Computed values

According to DFT (r2SCAN), MoReAl<sub>2</sub>Si<sub>2</sub> (P4mm) has a G of 138 GPa and a modulus of elasticity of 338 GPa. At the r²SCAN+rVV10 level, Tl<sub>9</sub>BiTe<sub>6</sub> (I4/m) shows a G of 16 GPa and a modulus of elasticity of 41 GPa. According to DFT (PBEsol), HfZn2 (P63/mmc) has a G of 70 GPa and a modulus of elasticity of 177 GPa. At the DFT (r2SCAN) level, PbGe<sub>5</sub>O<sub>12</sub> (P2) shows a G of 120 GPa and a modulus of elasticity of 306 GPa. According to DFT (PBEsol), Li<sub>5</sub>Ge<sub>4</sub> (Amm2) has a G of 22 GPa and a modulus of elasticity of 57 GPa. At the r²SCAN+rVV10 level, CsSbAs (I-4) shows a G of 4 GPa and a modulus of elasticity of 11 GPa. At the r²SCAN+U level, LaCuO2 (P63/mmc) shows a G of 27 GPa and a modulus of elasticity of 74 GPa. According to r²SCAN+rVV10, Na<sub>3</sub>SbTe<sub>3</sub> (R3c) has a G of 10 GPa and a modulus of elasticity of 25 GPa. According to DFT (r2SCAN), InSn<sub>4</sub> (P6/mmm) has a G of 20 GPa and a modulus of elasticity of 52 GPa. According to DFT (r2SCAN), Ti<sub>3</sub>ON (R-3) has a G of 125 GPa and a modulus of elasticity of 316 GPa. According to DFT (r2SCAN), DyTa<sub>3</sub>S<sub>6</sub> (P6<sub>3</sub>22) has a G of 62 GPa and a modulus of elasticity of 154 GPa. According to DFT (r2SCAN), YRhGe (Pnma) has a G of 61 GPa and a modulus of elasticity of 157 GPa. At the DFT (r2SCAN) level, CaSiN<sub>2</sub> (P2<sub>1</sub>2<sub>1</sub>2<sub>1</sub>) shows a G of 86 GPa and a modulus of elasticity of 214 GPa. According to r²SCAN+rVV10, BeGeN2 (P-4m2) has a G of 159 GPa and a modulus of elasticity of 384 GPa. At the r²SCAN+rVV10 level, CsNaGd<sub>2</sub>S<sub>4</sub> (R-3m) shows a G of 30 GPa and a modulus of elasticity of 75 GPa. At the r²SCAN+rVV10 level, Tl<sub>2</sub>InGaTe<sub>4</sub> (I-42m) shows a G of 16 GPa and a modulus of elasticity of 40 GPa. At the DFT (r2SCAN) level, MgTc<sub>2</sub>B<sub>2</sub> (P4/mbm) shows a G of 182 GPa and a modulus of elasticity of 441 GPa. At the DFT (r2SCAN) level, WFeSn (F-43m) shows a G of 84 GPa and a modulus of elasticity of 223 GPa. According to DFT (r2SCAN), ZnAl<sub>4</sub>P<sub>4</sub>S (P3m1) has a G of 47 GPa and a modulus of elasticity of 119 GPa. According to DFT (r2SCAN), CdZn2TeIBr3 (P3m1) has a G of 7 GPa and a modulus of elasticity of 19 GPa. According to DFT (r2SCAN), MgAl<sub>2</sub>As<sub>2</sub> (R-3m) has a G of 41 GPa and a modulus of elasticity of 103 GPa. At the DFT (r2SCAN) level, Ti2C (P42/mnm) shows a G of 115 GPa and a modulus of elasticity of 289 GPa. According to DFT (PBEsol), LiMgMn2GeAs (P4mm) has a G of 50 GPa and a modulus of elasticity of 124 GPa. According to DFT (r2SCAN), Ti<sub>3</sub>TaS<sub>4</sub> (P-6m2) has a G of 113 GPa and a modulus of elasticity of 275 GPa. According to DFT (r2SCAN), Ba<sub>4</sub>SrO<sub>4</sub> (I4mm) has a G of 28 GPa and a modulus of elasticity of 67 GPa. At the DFT (r2SCAN) level, Hf<sub>2</sub>CO (R-3m) shows a G of 124 GPa and a modulus of elasticity of 314 GPa. At the r²SCAN+rVV10 level, MgHg<sub>2</sub>ZnSe<sub>4</sub> (I-42m) shows a G of 16 GPa and a modulus of elasticity of 45 GPa. At the r²SCAN+rVV10 level, BiRhS (P2<sub>1</sub>3) shows a G of 69 GPa and a modulus of elasticity of 175 GPa. According to DFT (r2SCAN), BiZr<sub>2</sub>O<sub>2</sub> (I4/mmm) has a G of 72 GPa and a modulus of elasticity of 185 GPa. At the DFT (r2SCAN) level, ZnSc<sub>8</sub>Ti<sub>9</sub>N<sub>18</sub> (P-31m) shows a G of 182 GPa and a modulus of elasticity of 440 GPa. According to DFT (LDA), Sc<sub>8</sub>Co<sub>7</sub>Rh (Pm-3m) has a G of 60 GPa and a modulus of elasticity of 158 GPa. At the DFT (r2SCAN) level, MoON (I4<sub>1</sub>md) shows a G of 77 GPa and a modulus of elasticity of 205 GPa.